Calculated properties

second transition state in the aqueous cleavage of the Ge-N bond of GeF3-NHGe(OH)3 (a cluster model of the oxidised surface of a nitride of Ge) by OH⁻, 3 further explicit waters, etchant at 1 mol/L, associative path; at this point: 2 H transfers by ωB97M-V/SMD//B3LYP-D4 → Wiberg bond order between the central Ge and the leaving N 0.84, IAO partial charge of the central Ge 1.82 e, IAO charge on the leaving N -1.10 e
the second transition state in the aqueous cleavage of the Ge-N bond of GeF3-NH2 (a cluster model of the oxidised surface of a nitride of Ge) by OH⁻, 3 further explicit waters, etchant at 1 mol/L, associative path; at this point: Ge-O forms by ωB97M-V/SMD//B3LYP-D4 → Wiberg bond order between the central Ge and the leaving N 0.77, IAO partial charge of the central Ge 1.77 e, IAO charge on the leaving N -0.94 e, Wiberg bond index of the forming Ge–O bond 0.10